DFT results

Task: estimate the r2SCAN+U result for Mg24CdZn4Ni3O32 (space group I4/mmm, No. 139).
Answer: bulk modulus K 172 GPa